Crystal & Theory & Height of Sn above the clean surface's top atoms [Å] & Displacement of Sn from the lattice site [Å] & Distance from Sn to the nearest W [Å] & Bader charge of Sn [e] & Largest displacement of a host atom [Å] \\
\hline
Sn-doped W(110) (one substitutional Sn in the topmost layer) & rev-vdW-DF2 & 0.64 & 0.64 & 2.88 & -0.12 & 0.07 \\